Simulation summary

Task: estimate the PBEsol ΔSCF on r²SCAN+rVV10 geometries result for a surface W atom (bonded to 10 W, and to N of the adsorbate; level with the adsorbate-free surface's top heavy atom) beside reacted N2O (split into N2 (on W) and O (on W)) on adsorbate-free W (110) facet (coverage 0.88 per nm²) (remark: its lab check passed, but had no case like this; other products may be lower).
Answer: tungsten 4f7/2 electron binding energy below the Fermi level after calibration against a single experimental peak 31.44 eV and XPS chemical shift of W 4f7/2 from the substrate component 0.05 eV